| formula | space group | system | functional | remark | ΔE_sub [eV] |
|---|---|---|---|---|---|
| SnHfS3Se | P-1 | N incorporated on the S sublattice (N_S) (site 1 of 3), site fraction 1/12 | rVV10 | - | 2.92 |
| Sr3Ga2Al2 | C2/m | Zn substituting for Al, 1 in 8 | PET-MAD-S 1.6 (machine-learned potential) | - | 0.10 |
| HMnCl3 | - | Cu incorporated on the Mn sublattice (Cu_Mn) in a sheet, site fraction 1/6 | DFT (PBEsol) | not the ground state | 1.56 |
| Bi2Pd4Ba | P42/mnm | Cd incorporated on the Bi sublattice (Cd_Bi), site fraction 1/8 | hybrid DFT (HSE06) | - | 0.37 |
| NbTi4HfN6 | P4mm | vanadium incorporated on the Hf sublattice, site fraction 1/4 | N12 | doubtful: it includes the strain energy of another functional's geometry | 1.39 |
| Tl2ScRbI6 | R3 | Mg incorporated on the Tl sublattice (Mg_Tl) (site 1 of 2), site fraction 1/6 | DFT (r2SCAN) | - | 0.22 |
| Al2Sc | P63/mmc | Ta incorporated on the Sc sublattice (Ta_Sc), site fraction 1/12 | DFT (r2SCAN) | - | 0.99 |
| Ti2ZrC3 | I4/mmm | N incorporated on the C sublattice (N_C) (next to 2 Ti and 4 Zr), site fraction 1/15 | DFT (LDA) | doubtful: it includes the strain energy of another functional's geometry | -3.21 |
| Rh6MnTa | P4/mmm | Hf incorporated on the Ta sublattice (Hf_Ta), site fraction 1/4 | PET-OMat-S (machine-learned potential) | - | -0.46 |
| β-mercuric sulfide | F-43m | Au incorporated on the Hg sublattice (Au_Hg), site fraction 1/27 | DFT (PBEsol) | - | 1.12 |
| Yb3Si5 | P31m | Zn incorporated on the Si sublattice (Zn_Si) (3-fold site), site fraction 1/15 | DFT (r2SCAN) | - | 0.72 |
| TiN (titanium mononitride) | - | Si incorporated on the Ti sublattice (Si_Ti), site fraction 1/27 | DFT (r2SCAN) | - | 3.80 |
| stannite CZGS | I-42m | Ir incorporated on the Zn sublattice (Ir_Zn), site fraction 1/4 | vdW-DF3-opt2 | - | 2.48 |
| Al7NiRu6 | R-3 | Ge incorporated on the Al sublattice (Ge_Al) (next to 1 Ni and 7 Ru), site fraction 1/14 | DFT (PBEsol) | - | 0.30 |
| NiAl2O4 (nickel aluminum oxide) | I41/amd | Rh incorporated on the Ni sublattice (Rh_Ni), site fraction 1/4 | DFT (r2SCAN) | doubtful: the run may have ended in a false, metastable or unconverged electronic or spin state | 1.39 |
| ZnTi2N MAX phase | - | Au incorporated on the Ti sublattice (Au_Ti), site fraction 1/16 | SevenNet-l3i5 (machine-learned potential) | - | 2.13 |